Computed values

We ran DD-r2SCAN on a Mo-for-Zn substitution (Mo$_\text{Zn}$) in zincite (zinc(II) oxide) (lowest-energy configuration for each charge state) (remark: not checked against measurements) and found that its (+3/+2) level relative to the valence band maximum is 1.24 eV, its rate of change with pressure of E$_{T}$ − E$_{V}$ for the (+3/+2) level is -36 meV/GPa and its pressure coefficient of E$_{C}$ − ε(+3/+2) is 52 meV/GPa.
When gaseous Rh(allyl)2 (name: bis(allyl)rhodium) is calculated with ωB97M-V without VV10//ωB97X-D3(BJ) (remark: not checked against measurements), the static isotropic electronic polarizability α$_{iso}$ is 16.4 Å³.
When CHNH2 adsorbed on Al/Ni-terminated NiAl(110) is calculated with RPBE//rev-vdW-DF2 (remark: the same calculation in rev-vdW-DF2 missed its lab check), the formation energy E$_{f}$ with respect to gaseous CH$_{4}$, NH$_{3}$ and H$_{2}$ is 2.26 eV.
When the reaction CH2* → CH* + H* on Ru/Si-terminated CsCl-type RuSi(110) is calculated with rev-vdW-DF2, the carbon-hydrogen distance in the activated complex (bond being broken) is 1.60 Å, the magnitude of the TS imaginary frequency with the slab atoms held fixed is 761 cm-1, the transition-state net Bader charge of the adsorbate is -1.02 e and the ZPE(TS) − ZPE(reactant state) is -0.08 eV.
We ran HISS on an O vacancy with added 2 H near the interface of amorphous HfO2 on amorphous In2O3 (5.4 Å into the amorphous HfO2 from interface 1) (remark: one site in one model; a nearby site is lower; a lower state of another sort isn't counted; a lower structure may be missing; the passivant doesn't stay bonded at the defect; not checked against measurements) and found that its energy released on binding 2 free H atoms, for E$_{F}$ = E$_{VBM}$ of amorphous In$_{2}$O$_{3}$ is 11.54 eV, its −ΔE for the capture of 2 free H atoms, E$_{F}$ at midgap of a-In$_{2}$O$_{3}$ is 8.58 eV and its E$_{b}$ relative to 2 free H atoms (positive if bound), E$_{F}$ at the CBM of a-In$_{2}$O$_{3}$ is 5.62 eV.
When gaseous SiMe(OH)3 (name: trihydroxy(methyl)silane) is calculated with ωB97X-D3(BJ), the silicon–carbon distance is 1.849 Å, the center-to-ligand d$_{min}$(Si–O) is 1.642 Å, the longest Si(center)–O(ligand) distance is 1.652 Å, the smallest angle between Si–C and Si–O bonds at the same Si atom is 106 deg, the largest C–Si–O bond angle is 113 deg and the minimum bond angle θ(O–Si–O) is 104 deg.
We ran harmonic transition-state theory on RPBE//rev-vdW-DF2 on the reaction AlHBr2* → AlBr2* + H* on Al-terminated γ-TiAl(110) and found that its decadic logarithm of the forward rate coefficient in s⁻¹ at 200 °C is 11.1, its decadic logarithm of the forward rate coefficient in s⁻¹ at 300 °C is 11.5, its decadic logarithm of the forward rate coefficient in s⁻¹ at 400 °C is 11.7, its log10 of the backward rate constant in site⁻¹ s⁻¹ at 300 °C and unit coverages is 7.9 and its log10 of the reaction probability per gas-surface collision at 300 °C is 0.0.
We ran HSE06 on r2SCAN+rVV10 geometries on P42/nmc tetragonal Hf$_{0.5}$Zr$_{0.5}$O$_{2}$:(Ta,N), Ta on 3.12% of cation sites, N on 1.56% of anion sites (zero stress, one Zr$_{16}$Hf$_{15}$TaO$_{63}$N special quasirandom structure (SQS)) (remark: not checked against measurements) and found that its highest occupied level relative to that of the polar Pca2_1 phase, aligned at the anions is -0.07 eV and its CBM relative to the polar Pca21 phase's CBM, anion-aligned is 0.20 eV.